Relaxed structures from a DFT study of interstitial O near the interface of SiO2 on Si(110)

They can include metastable forms and reference structures, such as a clean host or a free molecule. Learned potentials proposed many of the starting structures, and made any amorphous part.

A periodic cell (H6O73Si152), relaxed in r2SCAN:
231
Lattice="10.8886 0 0 0 11.5491 0 -0.1241 0.8352 31.0585" pbc="T T T"
Si 1.244 3.805 0.18
Si 1.472 0.32 0.61
Si 7.883 2.201 0.623
Si 7.962 6.122 0.627
Si 3.008 6.331 0.64
Si 2.853 2.176 0.738
Si 1.417 8.01 0.714
Si 2.717 9.927 0.714
Si 6.618 0.24 0.83
Si 6.645 4.187 0.832
Si 6.778 8.137 0.844
Si 8.133 10.012 0.837
Si 10.855 4.078 2.293
Si 9.447 2.191 2.436
Si 9.514 6.045 2.426
Si 0.014 0.327 2.505
Si 10.874 7.973 2.575
Si 9.571 9.944 2.649
Si 4.075 6.058 2.7
Si 5.383 8.019 2.715
Si 3.988 9.911 2.692
Si 5.327 0.283 2.752
Si 4.015 2.235 2.756
Si 5.385 4.132 2.768
Si 1.263 4.131 4.368
Si 8.179 6.051 4.435
Si 1.297 0.305 4.507
Si 8.158 2.2 4.457
Si 2.637 6.049 4.534
Si 1.295 7.976 4.539
Si 8.164 9.919 4.548
Si 6.789 0.284 4.572
Si 2.628 2.23 4.602
Si 6.82 4.13 4.585
Si 6.817 7.985 4.557
Si 2.629 9.912 4.576
Si 10.846 0.283 6.447
Si 9.491 2.205 6.407
Si 10.843 4.135 6.36
Si 4.039 6.045 6.442
Si 9.484 6.056 6.407
Si 5.406 0.285 6.475
Si 4.047 2.218 6.481
Si 5.424 4.134 6.481
Si 5.413 7.972 6.459
Si 10.841 7.977 6.468
Si 4.046 9.903 6.465
Si 9.492 9.908 6.481
Si 8.129 2.205 8.344
Si 1.322 4.13 8.313
Si 8.126 6.055 8.346
Si 1.336 0.277 8.368
Si 6.763 0.281 8.395
Si 2.689 2.209 8.394
Si 6.769 4.129 8.403
Si 2.694 6.049 8.373
Si 1.333 7.973 8.385
Si 6.758 7.973 8.397
Si 2.696 9.898 8.399
Si 8.119 9.901 8.392
Si 4.044 2.201 10.32
Si 9.496 2.197 10.265
Si -0.036 4.128 10.253
Si 5.409 4.125 10.324
Si 4.049 6.049 10.304
Si 9.492 6.054 10.269
Si -0.026 7.973 10.314
Si 5.412 7.973 10.335
Si 4.05 9.896 10.334
Si 9.497 9.894 10.303
Si -0.031 11.819 10.294
Si 5.406 11.824 10.319
Si 2.672 2.195 12.231
Si 8.136 2.192 12.192
Si 1.322 4.129 12.192
Si 6.779 4.122 12.237
Si 2.691 6.049 12.225
Si 8.139 6.05 12.201
Si 8.149 9.892 12.231
Si 1.323 11.811 12.231
Si 6.78 11.809 12.231
Si 1.328 7.973 12.255
Si 6.777 7.979 12.268
Si 2.694 9.895 12.268
Si 4.061 2.176 14.128
Si 9.515 2.185 14.094
Si -0.031 4.116 14.123
Si 4.075 6.06 14.134
Si 9.494 6.052 14.123
Si 5.406 4.106 14.156
Si -0.026 7.969 14.193
Si 5.412 7.985 14.209
Si 4.033 9.896 14.224
Si 9.492 9.883 14.168
Si -0.028 11.807 14.163
Si 5.414 11.816 14.151
Si 8.208 2.192 16.027
Si 1.451 4.095 15.963
Si 8.073 6.041 15.995
Si 2.71 6.053 16.034
Si 2.766 2.153 16.075
Si 6.78 4.085 16.065
Si 8.074 9.895 16.054
Si 1.317 11.835 16.109
Si 6.78 11.845 16.066
Si 1.297 7.957 16.161
Si 6.702 7.976 16.197
Si 2.669 9.887 16.181
Si 9.499 5.925 17.821
Si 9.63 2.316 17.93
Si 0.174 4.179 17.875
Si 4.117 2.166 18.022
Si 5.451 4.097 18.025
Si 4.022 5.969 17.975
Si 10.68 7.949 18.013
Si 9.411 9.943 17.959
Si -0.058 11.806 18.045
Si 5.458 11.781 18.016
Si 5.281 7.919 18.171
Si 3.99 9.96 18.172
O 8.57 2.742 19.125
O 8.583 5.5 19.136
H 3.209 2.176 19.209
O 1 4.322 19.314
O 3.089 5.932 19.33
O 8.517 10.046 19.349
O 6.427 11.684 19.349
O 6.362 4.123 19.411
O 0.857 11.599 19.4
O 6.077 7.628 19.606
O 3.128 10.275 19.557
Si 7.951 4.121 19.717
Si 1.899 5.324 20.229
Si 0.275 7.92 20.302
Si 7.426 10.805 20.264
Si 1.763 10.658 20.363
O 1.024 6.56 20.797
O 1.053 9.265 20.768
H 9.835 7.943 20.942
Si 6.111 8.134 21.137
O 6.645 9.664 21.107
O 8.314 4.087 21.267
O 8.111 11.834 21.308
O 2.499 4.527 21.489
O 1.957 11.471 21.734
O 4.638 8.144 21.828
O 7.009 7.16 22.094
O 3.08 2.118 22.397
O 4.963 3.967 22.359
Si 3.365 3.701 22.549
O 6.634 1.993 22.749
Si 8.746 4.57 22.727
Si 7.708 0.795 22.791
O 9.225 6.126 22.777
Si 2.078 0.978 22.95
O 9.965 3.682 23.274
Si 8.149 7.243 23.265
O 0.697 1.662 23.447
Si 6.104 3.384 23.366
Si 4.456 8.297 23.433
O 8.44 8.845 23.406
O 9.023 1.236 23.596
O 7.377 4.364 23.592
O 6.995 11.129 23.554
O 3.239 9.283 23.772
Si 10.202 2.253 24.002
O 2.987 4.078 24.09
O 4.08 6.852 24.08
O 5.856 8.857 24.053
Si 7.253 9.677 24.176
O 2.686 11.768 24.247
O 0.796 10.04 24.596
Si 2.389 10.257 24.749
O 5.377 3.196 24.811
O 7.936 6.835 24.842
H 0.369 9.203 24.791
Si 3.963 3.775 25.361
O 10.124 2.492 25.613
Si 3.673 6.65 25.643
O 7.674 9.908 25.721
O 2.073 6.761 25.895
O 10.394 7.113 25.993
O 4.174 5.19 26.134
Si 8.9 6.458 26.092
H 6.851 0.739 26.22
O 9.141 4.861 26.155
O 3.287 2.67 26.309
O 2.856 10.011 26.285
O 4.406 7.856 26.421
Si 6.845 10.911 26.707
Si 9.482 3.41 26.784
O 5.338 10.363 26.758
Si 0.84 6.962 26.916
Si 4.133 9.342 27.013
O 8.107 2.822 27.422
O 8.218 7.04 27.43
O 1.366 1.31 27.574
Si 2.646 2.28 27.726
O 1.067 8.306 27.771
O 0.726 5.794 28.022
O 10.471 3.518 28.071
O 7.474 10.845 28.198
O 9.851 12.025 28.32
O 2.174 3.645 28.471
O 9.69 9.427 28.514
O 3.723 1.473 28.631
O 4.008 9.1 28.608
O 7.313 4.994 28.691
Si 0.522 12.135 28.744
Si 7.416 3.395 28.77
Si 0.752 4.374 28.809
Si 7.465 6.588 28.774
O 6.008 7.29 28.839
O 5.903 2.855 28.859
Si 0.36 9.198 28.9
O 1.106 10.636 28.945
Si 8.92 10.809 28.874
Si 4.972 8.271 29.606
Si 4.787 2.055 29.697
O 8.28 2.978 30.094
O 8.354 6.958 30.093
O 0.632 1.353 30.174
O 0.436 8.563 30.382
O 5.521 0.893 30.548
O 5.832 9.3 30.501
O 8.847 10.934 30.479
O 4.063 7.406 30.604
H 3.53 10.713 30.626
O 3.982 3.029 30.708
H 5.556 5.077 30.763
O 2.023 5.982 31.008

A periodic cell (H12O147Si304), relaxed in HSE06:
463
Lattice="10.8886 11.5491 0 -10.8886 11.5491 0 -0.1241 0.8352 31.0585" pbc="T T T"
O 2.217 5.082 0.188
Si 1.308 3.793 0.514
Si 1.524 15.66 0.544
Si -9.379 11.778 0.646
Si 1.495 11.925 0.644
Si 7.929 13.72 0.647
Si -2.966 13.752 0.649
Si -2.925 6.101 0.653
Si 3.061 6.351 0.71
Si 1.458 8.029 0.729
Si -8.15 9.813 0.739
Si 2.873 17.591 0.699
Si -2.91 17.655 0.651
Si 1.44 19.42 0.702
Si -2.828 9.946 0.82
Si 2.738 9.967 0.755
Si -7.997 13.641 0.812
Si 2.908 13.783 0.798
Si -4.202 8.049 0.872
Si 6.785 8.116 0.877
Si 8.129 9.998 0.859
Si -4.255 11.79 0.851
Si 6.63 11.786 0.871
Si -4.224 15.723 0.863
Si 6.685 15.698 0.871
Si 0.032 15.678 2.447
Si 0.04 0.31 2.534
Si -1.413 2.175 2.479
Si -0.036 4.088 2.472
Si -1.367 6.057 2.459
Si 0.003 11.865 2.512
Si -1.39 13.77 2.453
Si -1.367 17.597 2.472
Si 0 7.98 2.58
Si -1.351 9.921 2.633
Si 0.002 19.509 2.577
Si -6.884 9.886 2.721
Si 4.007 9.91 2.731
Si 4.079 17.594 2.715
Si -1.299 21.483 2.661
Si 4.125 6.08 2.757
Si -5.5 7.998 2.793
Si 5.418 8.034 2.769
Si -5.535 11.809 2.783
Si 5.352 11.821 2.799
Si -6.835 13.758 2.812
Si 4.059 13.774 2.813
Si -5.487 15.677 2.797
Si 5.414 15.679 2.804
Si 1.288 4.132 4.471
Si -2.693 6.054 4.468
Si -9.575 11.842 4.536
Si 1.294 11.843 4.517
Si 8.174 13.739 4.484
Si -2.703 13.755 4.465
Si 1.289 15.686 4.484
Si -2.704 17.6 4.469
Si 1.308 19.517 4.549
Si 2.654 6.059 4.567
Si -4.055 7.977 4.613
Si 1.302 7.979 4.554
Si 6.845 7.993 4.603
Si -8.245 9.902 4.601
Si -2.707 9.909 4.568
Si 2.637 9.91 4.603
Si 8.198 9.915 4.574
Si -4.066 11.828 4.592
Si 6.817 11.821 4.609
Si -8.245 13.767 4.64
Si 2.636 13.767 4.633
Si -4.054 15.676 4.611
Si 6.846 15.679 4.615
Si 2.661 17.597 4.57
Si -1.381 2.202 6.432
Si -0.032 4.134 6.427
Si -1.386 6.056 6.434
Si -1.387 13.752 6.426
Si -0.04 15.683 6.43
Si -1.392 17.606 6.434
Si -0.026 0.282 6.471
Si 4.055 6.049 6.467
Si -5.461 7.974 6.5
Si -0.033 7.976 6.486
Si 5.425 7.976 6.487
Si -6.826 9.903 6.484
Si -1.38 9.904 6.498
Si 4.055 9.902 6.487
Si -5.463 11.833 6.488
Si -0.033 11.83 6.461
Si 5.419 11.827 6.498
Si -6.824 13.762 6.508
Si 4.06 13.759 6.501
Si -5.456 15.682 6.499
Si 5.436 15.678 6.498
Si 4.063 17.596 6.468
Si -0.031 19.522 6.48
Si -1.372 21.455 6.505
Si 1.34 4.129 8.356
Si -2.755 6.053 8.359
Si 2.706 6.051 8.392
Si -4.115 7.976 8.425
Si 1.346 7.974 8.396
Si 6.769 7.977 8.418
Si -8.181 9.899 8.41
Si -2.758 9.9 8.403
Si 2.703 9.899 8.413
Si 8.131 9.899 8.403
Si -9.538 11.827 8.387
Si -4.114 11.827 8.407
Si 1.346 11.827 8.378
Si 6.776 11.827 8.41
Si -8.185 13.755 8.414
Si -2.754 13.752 8.355
Si 2.7 13.755 8.409
Si 8.138 13.751 8.358
Si -4.11 15.678 8.415
Si 1.337 15.678 8.355
Si 6.78 15.675 8.414
Si -2.757 17.606 8.362
Si 2.705 17.598 8.388
Si 1.348 19.523 8.392
Si -1.384 2.197 10.275
Si -0.029 4.128 10.276
Si -1.387 6.054 10.275
Si 4.059 6.051 10.316
Si -5.47 7.975 10.35
Si -0.02 7.973 10.317
Si 5.418 7.976 10.348
Si -6.83 9.897 10.342
Si -1.381 9.896 10.308
Si 4.057 9.897 10.342
Si -10.913 11.82 10.302
Si -5.474 11.823 10.325
Si -0.025 11.821 10.297
Si 5.414 11.823 10.325
Si -6.832 13.75 10.332
Si -1.385 13.748 10.271
Si 4.054 13.749 10.327
Si -5.473 15.675 10.329
Si -0.031 15.678 10.275
Si 5.415 15.673 10.327
Si -1.387 17.606 10.276
Si 4.06 17.599 10.313
Si -0.017 19.523 10.315
Si -1.38 21.444 10.309
Si 1.329 4.13 12.203
Si -2.747 6.052 12.196
Si 2.695 6.051 12.227
Si -2.734 9.894 12.23
Si 8.155 9.893 12.23
Si -9.56 11.811 12.234
Si -4.102 11.81 12.23
Si 1.329 11.812 12.228
Si 6.787 11.809 12.228
Si -8.213 13.744 12.231
Si -2.751 13.743 12.191
Si 2.673 13.745 12.226
Si 8.138 13.741 12.193
Si -4.103 15.674 12.235
Si 1.327 15.681 12.2
Si 6.786 15.673 12.231
Si -2.746 17.603 12.2
Si 2.695 17.6 12.224
Si -4.104 7.981 12.271
Si 1.334 7.974 12.252
Si 6.784 7.982 12.272
Si -8.192 9.897 12.267
Si 2.696 9.896 12.266
Si 1.335 19.524 12.252
Si -1.37 2.186 14.089
Si -0.032 4.118 14.12
Si -1.391 6.054 14.108
Si 4.079 6.064 14.129
Si -5.473 11.817 14.141
Si 5.413 11.816 14.135
Si -6.823 13.727 14.12
Si -1.368 13.737 14.084
Si 4.066 13.728 14.112
Si -5.483 15.658 14.143
Si -0.032 15.671 14.118
Si 5.405 15.658 14.137
Si -1.392 17.607 14.114
Si 4.08 17.615 14.125
Si -5.474 7.99 14.202
Si -0.026 7.969 14.18
Si 5.414 7.988 14.205
Si -6.852 9.899 14.215
Si -1.393 9.885 14.161
Si 4.035 9.896 14.214
Si -0.028 11.81 14.151
Si -0.023 19.521 14.183
Si -1.393 21.434 14.161
Si -0.027 23.359 14.158
Si 1.454 4.096 15.948
Si 1.457 15.651 15.944
Si -2.819 6.046 15.969
Si 2.706 6.056 16.02
Si -2.816 9.897 16.04
Si 8.07 9.896 16.037
Si -4.103 11.848 16.045
Si 6.781 11.846 16.038
Si -2.679 13.744 16.012
Si 2.763 13.708 16.046
Si 8.205 13.742 16.016
Si -4.102 15.635 16.038
Si 6.784 15.636 16.032
Si -2.819 17.596 15.978
Si 2.71 17.612 16.018
Si 1.289 7.956 16.145
Si -9.57 11.839 16.096
Si 1.321 11.841 16.085
Si -8.123 13.705 16.057
Si 1.294 19.51 16.147
Si -4.187 7.979 16.184
Si 6.697 7.978 16.191
Si -8.226 9.891 16.162
Si 2.654 9.887 16.156
Si -1.392 5.928 17.787
Si 0.176 15.737 17.848
Si -1.389 17.477 17.796
Si -1.259 2.324 17.916
Si 0.171 4.185 17.852
Si -1.475 9.959 17.94
Si -1.252 13.874 17.908
Si -1.485 21.501 17.94
Si 4.023 5.958 17.954
Si -0.22 7.954 17.992
Si -5.433 11.784 17.985
Si -0.051 11.817 18.017
Si 5.436 11.776 17.965
Si -6.765 13.719 17.993
Si 4.115 13.719 17.981
Si -5.429 15.643 17.988
Si 5.449 15.645 17.977
Si 4.028 17.52 17.952
Si -0.218 19.505 17.992
Si -0.059 23.362 18.029
Si -6.904 9.966 18.144
Si 3.968 9.961 18.139
Si -5.611 7.927 18.15
Si 5.258 7.921 18.153
O -2.314 5.503 19.093
O -2.294 14.299 19.114
O 8.59 14.305 19.122
O -2.3 17.047 19.109
H -7.664 13.73 19.184
H 3.216 13.729 19.172
O 0.989 4.327 19.291
O 3.105 5.888 19.314
O -2.351 10.097 19.334
O 8.503 10.059 19.321
O -4.469 11.688 19.316
O 6.392 11.663 19.297
O 0.997 15.882 19.285
O 3.102 17.46 19.306
O -10.037 11.608 19.384
O 0.854 11.609 19.376
O -4.516 15.665 19.367
O 6.36 15.664 19.355
O -7.767 10.29 19.523
O 3.119 10.291 19.526
O 6.03 7.634 19.598
O -4.809 7.66 19.582
Si -2.948 4.133 19.681
Si -2.933 15.673 19.69
Si 1.9 5.311 20.207
Si -3.459 10.837 20.24
Si 7.393 10.804 20.22
Si 1.902 16.874 20.2
Si 0.281 7.915 20.274
Si -9.126 10.664 20.337
Si 1.755 10.663 20.334
Si 0.281 19.473 20.276
O 1.052 9.266 20.723
O 1.057 20.819 20.73
O 1.048 6.565 20.76
O 1.042 18.119 20.758
H -1.037 7.928 20.933
H -1.037 19.49 20.933
Si 6.077 8.147 21.124
Si -4.771 8.169 21.11
O -4.219 9.687 21.081
O 6.629 9.664 21.073
O -2.635 4.138 21.238
O -2.601 15.652 21.245
O -2.811 11.88 21.288
O 8.039 11.857 21.255
O 2.474 4.505 21.472
O 2.484 16.073 21.462
O -8.935 11.464 21.715
O 1.927 11.459 21.718
O -6.248 8.203 21.785
O 4.613 8.182 21.826
O -3.892 7.197 22.08
O -3.921 18.722 22.083
O 3.047 13.654 22.338
O 4.932 15.501 22.347
O -7.823 13.651 22.39
O -5.958 15.51 22.356
Si -7.553 15.235 22.538
Si 3.336 15.231 22.516
Si -2.181 4.582 22.698
Si 7.666 12.341 22.748
Si -2.175 16.127 22.706
O -1.704 6.135 22.793
Si -3.201 12.364 22.78
O -4.292 13.545 22.775
O 6.593 13.538 22.772
O -1.712 17.684 22.773
Si -8.824 12.511 22.937
Si 2.051 12.527 22.921
O -0.953 3.672 23.186
O -0.948 15.246 23.243
Si -2.775 7.259 23.272
Si -2.79 18.795 23.259
O 0.683 1.657 23.413
Si -6.427 8.323 23.389
Si 4.442 8.323 23.431
O -2.46 8.852 23.432
O 0.677 13.222 23.418
Si -4.819 14.943 23.371
Si 6.07 14.938 23.365
O -2.472 20.388 23.398
O 6.98 11.124 23.527
O 9.02 12.758 23.484
O -3.538 4.357 23.574
O -3.882 11.142 23.551
O -1.878 12.804 23.565
O -3.541 15.915 23.57
O -7.658 9.276 23.754
O 3.236 9.311 23.788
Si -0.722 2.243 23.911
O -5.048 8.895 24.028
Si -0.704 13.821 23.971
O 4.126 18.405 24.002
O 2.946 4.064 24.072
O 4.056 6.878 24.064
O 5.844 8.866 24.053
O 2.934 15.581 24.054
Si -3.648 9.696 24.183
Si 7.242 9.684 24.166
O -8.223 11.756 24.239
O 2.669 11.794 24.226
O 0.801 10.067 24.621
H 0.397 20.705 24.635
O 0.803 21.57 24.615
H 0.387 9.213 24.737
Si -8.493 10.242 24.749
O -3.025 6.849 24.838
Si 2.393 10.291 24.759
O -5.547 14.789 24.818
O 5.339 14.792 24.811
O -3.025 18.388 24.832
Si 3.901 15.328 25.338
Si -6.976 15.342 25.353
O -0.878 2.479 25.508
Si 3.638 18.235 25.539
Si 3.603 6.678 25.61
O -0.793 14.063 25.579
O -3.274 9.919 25.736
O 7.676 9.927 25.702
O 2.04 18.503 25.66
O 1.996 6.819 25.798
O -0.554 18.683 25.882
O -0.585 7.116 26.007
O -1.853 4.858 26.111
O 4.076 5.216 26.115
Si -2.079 6.458 26.095
O -1.795 16.424 26.121
O 4.027 16.764 26.083
Si -2.035 18.019 26.063
H 6.819 12.285 26.229
O -7.998 9.996 26.277
O 2.876 10.066 26.293
H -4.174 12.253 26.283
O -7.635 14.241 26.317
O 3.269 14.223 26.314
O -6.482 7.827 26.37
O 4.331 7.859 26.424
Si -1.486 3.394 26.688
Si 6.851 10.906 26.712
Si 0.829 18.567 26.722
O 5.361 10.324 26.779
Si -4.089 10.877 26.772
Si -1.423 14.984 26.752
Si 0.792 6.98 26.859
Si 4.124 9.347 27.028
O -5.556 10.269 26.954
Si -6.786 9.261 27.057
O -2.779 7.018 27.434
O 8.084 14.341 27.418
O -2.766 14.386 27.443
O -2.662 18.589 27.433
O -9.485 12.816 27.609
O 1.388 12.848 27.605
Si -8.239 13.829 27.744
Si 2.664 13.822 27.743
O 0.893 17.288 27.673
O 0.997 19.827 27.702
O 1.05 8.293 27.751
O -0.403 3.483 27.872
O 0.746 5.776 27.917
O -0.397 15.125 27.998
O -3.375 10.841 28.219
O 7.505 10.849 28.188
O -1.005 12.015 28.377
O 9.891 11.994 28.356
O 2.138 3.622 28.501
O -1.168 9.416 28.549
O 2.19 15.17 28.506
Si 0.699 4.348 28.644
O -7.007 8.889 28.619
O 4.017 9.096 28.623
O 3.754 13.034 28.645
O -7.127 13.061 28.634
Si 0.808 15.999 28.613
O -1.204 20.953 28.564
O -3.491 4.948 28.749
O -3.551 16.555 28.711
Si -3.475 6.544 28.804
O 6.014 7.291 28.842
Si -10.325 12.078 28.77
Si 0.557 12.122 28.78
Si 7.443 14.901 28.797
Si -3.446 14.96 28.798
Si -3.413 18.147 28.785
O -4.985 7.12 28.891
Si 0.393 9.185 28.909
Si -1.939 10.793 28.903
Si 8.933 10.798 28.898
O -4.962 14.435 28.905
O 5.916 14.411 28.891
Si 0.36 20.697 28.884
O 1.129 22.119 28.936
O 1.137 10.621 28.959
Si -6.128 7.989 29.642
Si 4.968 8.251 29.62
Si -6.085 13.63 29.723
Si 4.802 13.614 29.727
O -2.599 6.994 30.104
O 8.29 14.447 30.113
O -2.588 14.538 30.118
O -2.545 18.521 30.113
O 0.29 4.45 30.207
O -10.197 12.809 30.211
O 0.678 12.891 30.201
O 0.576 16.409 30.16
O 0.492 20.027 30.343
O 0.515 8.546 30.384
O 3.753 18.558 30.445
O 5.816 9.258 30.547
O -2.058 10.889 30.504
O 8.824 10.931 30.496
O 4.041 7.373 30.591
O -5.359 12.465 30.572
O 5.531 12.461 30.59
O -5.373 8.989 30.658
H -7.339 10.677 30.652
H 3.556 10.749 30.674
O -6.913 14.575 30.741
O 3.994 14.588 30.731
H -5.313 16.61 30.795
H 5.593 16.586 30.806
